DFT results

| Formula | Space group | Functional | Remark | Energy of mixing from Co2Cu5Al and Co2Ag5Al in the Pmm2 structure [meV/atom] |
|---|---|---|---|---|
| Co2Cu4AgAl | Pmm2, #25 | r2SCAN | doubtful: the cell and its end members may not have kept one structure | 32.70 |
| Co2Cu2Ag3Al | P4mm | BEEF-vdW | doubtful: it includes the strain energy of another functional's geometry | 55.62 |